First-principles data

r²SCAN+rVV10 predicts that the reaction O-[C3H9Si]* + HfCl4 → O-HfCl3* + [C3H9Si]Cl at a full inhibitor layer of (dimethylamino)trimethylsilane (bound by SiMe3(NMe2) + H* → SiC3H9* + C2H7N; 3.4 per nm²), less one molecule per cell, on OH-terminated amorphous TiO2 (4.1 OH nm⁻²) (1.46 nm² periodic slab model) (remark: one patch of a glass that a learned potential made) has a Bader atomic charge of the O atom taking part in the reaction, at the transition state of -1.28 e, a Bader atomic charge of the Si atom taking part in the reaction, at the transition state of 2.90 e, a Bader atomic charge of the Hf atom taking part in the reaction, at the transition state of 2.55 e and a Bader atomic charge of the Cl atom taking part in the reaction, at the transition state of -0.69 e.

r2SCAN gives an interstitial molybdenum impurity in amorphous hydrogenated carbon (a-C:H, 36% H) (charge state +1, averaged over the lowest-energy site in each cell) (remark: this method missed its lab check; the glass is a bond-switching model) a nearest-neighbor distance of Mo of 2.06 Å.

ωB97M-V//ωB97X-D3(BJ) predicts that the gas-phase dissociation BCl3(thf)⁺ → BCl3 + THF⁺ (thf: tetrahydrofuran) (remark: not checked against measurements) has an energy change on dissociation at 0 K of 0.38 eV.

r2SCAN gives Be-doped InP (F-43m, 6.25% of In sites substituted, 1.2×10²¹ cm⁻³) (neutral dopant in a periodic supercell, lattice parameters fixed at undoped r2SCAN+rVV10 values, -43m site symmetry) (remark: not checked against measurements) an average first-shell distance around beryllium of 2.267 Å, an off-centre displacement of beryllium of 0.00 Å and a mean radius R1 of the replaced atom's first coordination shell in the dopant-free host of 2.549 Å.

DD-RSH-CAM predicts that a hafnium dopant on a lithium site in ferroelectric LiNbO3 has a zero-phonon line (ZPL) for hole capture at q = +2 of 4.97 eV, a relaxation energy for hole capture in charge state +2 of 0.76 eV, a mean phonon energy Eph for capture of a hole by the +2 charge state of 96 meV, a lower bound on the Huang–Rhys factor S for hole capture in charge state +2 of 7.9, a classical hole capture barrier from the configuration coordinate diagram (initial charge +2) of 5.80 eV and a photoluminescence peak energy for radiative recombination of a valence-band hole with the defect in charge state +2 of 4.21 eV.

ωB97X-D3(BJ) gives gaseous CoH(CO)3⁺ (doublet, cation of: tricarbonylhydridocobalt) a Co–H distance of 1.475 Å, a shortest Co–C bond length (central atom to ligand) of 1.872 Å, a center-to-ligand d_max(Co–C) of 1.952 Å, a smallest angle between two Co–C bonds at the same Co atom of 101 °, a max. bond angle C-Co-C of 158 ° and a narrowest C–Co–H angle of 79 °.

transition-state theory on optB88-vdW//r²SCAN+rVV10 gives the reaction [C2H3O2]* + Mo(NtBu)2(NMe2)2 → NMe2* + [C2H3O2]Mo(NtBu)2(NMe2) (Mo(NtBu)2(NMe2)2 = bis(tert-butylimido)bis(dimethylamido)molybdenum) at a full inhibitor layer of acetic acid (bound by AcOH + NH2* → C2H3O2* + NH3; 4.3 per nm²), less one molecule per cell, on amorphous Si3N4 film surface with NH2 and NH site densities of 4.3 and 4.3 nm⁻², respectively (1.16 nm² surface unit cell, gas-phase pressure of 10 Pa) (remark: not checked against measurements; an unconfirmed saddle; its edge-sharing tetrahedra may be unusually reactive; one patch of a glass that a learned potential made; the slab has a lower form; with estimated vibrations) a log10(k/s⁻¹) from the adsorbed state at 250 °C of -13.8.

r²SCAN+rVV10 gives an unsupported 5-cation-layer (011) slab cleaved from ferroelectric o-HfO2 (Pca21) (polar along c, both faces bare) (remark: not checked against measurements) an average Bader charge per cation in cation layer 1 from the P+ surface of 2.57 e, an average Bader charge per cation in cation layer 2 from the P+ surface of 2.66 e, an average Bader charge per cation in cation layer 3 from the P+ surface of 2.64 e, an average Bader charge per cation in cation layer 4 from the P+ surface of 2.65 e and an average Bader charge per cation in cation layer 5 from the P+ surface of 2.61 e.

transition-state theory on r²SCAN+rVV10 gives the reaction Hf(NEtMe)4 → C12H31HfN4* + H* (by C-H scission; Hf(NEtMe)4 = tetrakis(ethylmethylamido)hafnium) at a full inhibitor layer of bis(dimethylamino)dimethylsilane (bound by SiMe2(NMe2)2 → SiC6H17N2* + ½ H2; 1.9 per nm²) on clean Ru(0001) (1.57 nm² surface unit cell, gas-phase pressure of 10 Pa) (remark: not checked against measurements; the inhibitors move aside, over an unknown barrier; with estimated vibrations) an Arrhenius Ea of the reaction from the adsorbed state at 250 °C of 1.02 eV, a log10 of the frequency factor for reaction of the adsorbed molecule in s⁻¹ at 250 °C of 9.7, a log10(k/s⁻¹) from the adsorbed state at 250 °C of -0.1, a log10 of the backward rate constant (s⁻¹) at 250 °C of 5.3 and a log10 of the reaction probability per surface collision at 250 °C of -13.6.

r2SCAN gives WSi2 (#139) (C11b-type, pure shear on (110) along [1-11] (other stresses relaxed) with a constant 2 GPa hydrostatic tensile preload, stress and strain zeroed at the preload) a minimum phonon frequency over q-points commensurate with a small supercell at a shear strain of 21% (excluding acoustic modes at Γ, imaginary given as negative) of 0.29 THz.

r²SCAN+rVV10 gives w-Al0.67Sc0.33N:(Ca,O) with Ca substituting 4.17% of cations and O substituting 4.17% of anions (σ = 0, single SQS configuration, Al30Sc16Ca2N46O2) (remark: this method missed its lab check) an electromechanical coupling coefficient k_t² of 26.5 %.

HSE06 on r²SCAN geometries gives an O atom (neighbours Zn at 2.00 Å (which has 4 O), Zn at 2.02 Å (4 O), In at 2.18 Å (5 O), In at 2.25 Å (6 O); 2.7 Å from the defect) at an O vacancy (charge 0; the missing O was bonded to 2 Ga and 1 Zn; nearest metals Ga at 1.4 Å, Ga at 1.7 Å, Zn at 2.0 Å, Zn at 3.0 Å and In at 3.2 Å) in amorphous In-Ga-Zn oxide (In:Ga:Zn = 2:1:2) (remark: such values missed their lab check; a learned potential made the glass) a C_Q(¹⁷O) of 2.74 MHz and an asymmetry ηQ of the quadrupole coupling tensor of 0.44.

rev-vdW-DF2 gives H2 on Mo(110) precovered with 2.3 ethylbenzene molecules per nm² (1.75 nm² cell, PhEt: ethylbenzene) (remark: it may split as it lands) a net QTAIM charge on the adsorbate of -0.21 e, an adsorption-induced work function change of 0.04 eV and a maximum harmonic vibrational wavenumber of the adsorbate of 2236 cm^-1.

HSE06 on r²SCAN geometries predicts that a Zn atom (neighbours O at 1.92, 1.93 and 2.19 Å; H at 1.63 and 1.68 Å; nearest metal Zn at 2.80 Å; 1.63 Å from the defect) at an O vacancy holding two H (charge +1; as two H on metals; the missing O was bonded to 1 In, 1 Ga and 1 Zn; nearest metals Zn at 1.7 Å, Ga at 2.0 Å, In at 2.3 Å, Ga at 2.8 Å and Zn at 3.6 Å) in In-Ga-Zn oxide (amorphous, 2:1:1 metal atomic ratio) (remark: a learned potential made the glass; the structure isn't a minimum in HSE06; this form is never the stable one in HSE06) has a local s spin magnetization inside the PAW sphere of -0.008 electrons, a spin-up minus spin-down p occupancy of the atom's PAW sphere of 0.010 electrons and a local d spin magnetization in the PAW sphere of 0.076 electrons.

PBEsol predicts that LiIr3 (Imm2) (r2SCAN structure, axes a < c < b) has a ballistic conductance per unit area across the (001) plane of 0.839 ×10¹⁵ S/m², a ballistic conductance per unit area across the (100) plane of 1.17 ×10¹⁵ S/m², a ballistic conductance per unit area across the (010) plane of 0.722 ×10¹⁵ S/m², a ballistic conductance per unit area across the (110) plane of 1.15 ×10¹⁵ S/m², a ballistic conductance per unit area across the (101) plane of 1.11 ×10¹⁵ S/m² and a ballistic conductance per unit area across the (011) plane of 0.847 ×10¹⁵ S/m².

rev-vdW-DF2//PBE0-D3(BJ) gives the gas-phase reaction Ir(EtCp)(CO)2 → Ir(EtCp)(CO) + CO (remark: not checked against measurements; a ground state's spin is unsure) a heat of reaction, ΔH, at 298 K of 299.0 kJ/mol.

ωB97M-V//PBE0-D3(BJ) gives the gas-phase reaction SiH3(NHMe) → SiH2 + MeNH2 (remark: not checked against measurements) a ΔrH(298 K) of 269.4 kJ/mol, a Gibbs free energy of reaction at 298 K and 1 bar of 227 kJ/mol, a Gibbs free energy of reaction at 500 K and 1 bar of 198 kJ/mol and a Gibbs free energy of reaction at 700 K and 1 bar of 170 kJ/mol.

HSE06 + Boltzmann transport with a constant relaxation time gives h-HfRuP (geometry optimized at the r²SCAN level) (remark: the same calculation in r2SCAN missed its lab check on Hall coefficients for a constant mean free path; a component's sign depends on the scattering that is assumed; so anisotropic that a polycrystal's value can lie far from the mean) an initial slope dρ_H/dB of the ordinary Hall resistivity for B ∥ a at 295 K (negative if electron-like) of 1.75 ×10⁻¹⁰ m³/C, an ordinary Hall resistivity per unit field ρH/B at 295 K for weak B along c (negative for electron-like conduction) of 15.0 ×10⁻¹⁰ m³/C and a directionally averaged low-field Hall coefficient R0 at T = 295 K of 6.16 ×10⁻¹⁰ m³/C.

LAK ΔSCF on r²SCAN geometries gives a Zn atom (neighbours O at 1.90, 1.94 and 2.23 Å; H at 1.60 Å; nearest metal Zn at 2.84 Å; 1.6 Å from the defect) at interstitial H (charge -1; as H on metal; nearest metals Zn at 1.6 Å, Zn at 2.0 Å, Zn at 2.6 Å, Ga at 3.1 Å and Ga at 3.2 Å) in amorphous InGaZnO4 of low density (5.53 g/cm³) (remark: not checked against measurements; a learned potential made the glass; usually not the lowest form at this charge; without the cell's charged background, about 0.2 eV higher per unit of positive charge) a ΔBE(Zn 2p) relative to the Zn mean in the defect-free film of -0.39 eV.

r²SCAN-D4//ωB97X-D3(BJ) gives the gas-phase dissociation WF3Cl3 → WF3Cl2 + Cl (remark: not checked against measurements) an energy required to break the bond at T = 0 K of 3.02 eV.

r²SCAN+rVV10 gives one Ne atom in phosphosilicate glass with one P to eight Si (modelled as Si32P4O74) (at one cell's bottleneck, in a ring of 6 Si and 6 O atoms, centred 2.25 Å from the nearest atom of the undisturbed glass, closest contact Ne to O 2.46 Å) (remark: not checked against measurements; the glass is a bond-switching model; the top is approximate, as no saddle converged) an activation energy of permeability (peak of the lowest-barrier path across the glass, gas-phase reference) of 0.47 eV, an energy barrier for diffusion along the easiest path through the glass (highest point minus lowest-energy site) of 0.63 eV and a zero-point energy (ZPE) correction to the energy barrier for permeation of 0.03 eV.

ωB97M-V//ωB97X-D3(BJ) gives the gas-phase dissociative electron attachment e⁻ + Ni(CO)3(NCMe) → Ni(CO)2(NCMe)⁻ + CO (NCMe: acetonitrile) (remark: not checked against measurements) a thermochemical threshold at 0 K of 0.83 eV.

HSE06 ΔSCF predicts that an Al atom (bonded to 4 O at 1.70 to 1.80 Å; 2.3 Å from the defect's centre; at the interface) at interstitial H (charge +1; 1.5 Å into the amorphous SiO2 from the interface) in a stack of amorphous Al2O3 on amorphous SiO2 (remark: atoms' shifts narrowly missed their lab check; one small model of the interface; includes a wider rearrangement of the stack; the frozen core made Al's shifts 12% off in test molecules; not converged with the cell's size) has a change in the same atom's Al 2p binding energy on introducing the defect of 0.36 eV.

r²SCAN+rVV10 predicts that one NH3 molecule in a-SiC:H with 42 at.% H (modeled as Si40C44H60) (bottleneck of one cell, d(center–nearest atom) = 1.47 Å in the unperturbed host, guest–host d_min = 1.69 Å for H···H) (remark: the glass is a bond-switching model; a lower path may be missing) has a hop length of 3.8 Å, a maximum host-atom displacement between the endpoints of the migration step of 0.4 Å, a migration energy Em for that individual jump from its shallower side, computed with coarser settings of 0.33 eV and a single-jump Ea from the more stable side (coarser settings) of 0.83 eV.